First-principles data

N vacancy near the interface of SiO2 on Si3N4 (model 2), distance to interface 2 = 2.2 Å, in a-Si3N4, Si coordination number 3 by DFT-HSE06 (remark: one site in one model; a metastable level; the glass itself may hold the carrier; the defect moves or rebonds away from this site; this method missed its lab check; includes rebonding) -> vertical CTL (-3 → -2) referenced to the VBM of a-Si3N4 2.92 eV, Franck-Condon relaxation energy in charge state -2 after the vertical transition from -3 1.10 eV, mass-weighted displacement ΔQ between charge states -2 and -3 14.6 amu^½ Å